First-principles data

Within PET-OMat-S (machine-learned potential), Li2SrTe2 (P-3m1, trigonal) is found to have a Voigt–Reuss–Hill shear modulus of 18.96 GPa, a polycrystalline Young's modulus (Hill) of 46.57 GPa, a stiffness matrix element C11 of 51.99 GPa, a stiffness matrix element C12 of 15.73 GPa, a stiffness matrix element C13 of 15.83 GPa and a stiffness matrix element C33 of 58.22 GPa.

CaNb2O6 (C2/m) was studied in PBEsol, where its Voigt–Reuss–Hill shear modulus equals 49.64 GPa, its polycrystalline Young's modulus (Hill) equals 127.8 GPa, its Hill-averaged Poisson ratio equals 0.287, its longitudinal sound speed in the polycrystalline material equals 6.177 km/s and its polycrystalline shear wave velocity equals 3.375 km/s.